Calculated properties

## L12 Pt3Ga (Pm-3m), +1.5% uniaxial strain along [111]
WC results
mean density of states in a window of roughly ±0.2 eV centred on E_F: 0.650 states/eV per atom
Fermi-surface average of v_F: 3.484 10⁵ m/s